Calculated properties

Crystal & Symmetry & Theory & Incompressibility [GPa] \\
\hline
rhombohedral Al3 O6 Sc1 & R3, rhombohedral & SevenNet-l3i5 (machine-learned potential) & 209 \\
monoclinic O8 Si3 Sn1 & C2, monoclinic & PBE & 11 \\
trigonal Cd1 Mg2 O6 Zn3 & P3m1, trigonal & MACE-MPA-0 (machine-learned potential) & 113 \\
orthorhombic Hg1 Pb1 S1 Te1 & Pmm2, orthorhombic & PET-OMAD-S (machine-learned potential) & 30 \\
K2Ca2AsBi & P4mm & LAK & 22 \\
InGaSe3 & P63/mmc & PBE & 54 \\
tetragonal Al4 Co2 Ir1 Ni1 & P4/mmm, tetragonal & PET-OMat-S (machine-learned potential) & 180 \\
monoclinic Cd6 Se5 Te1 & Cm, monoclinic & bond-order (force field) & 49 \\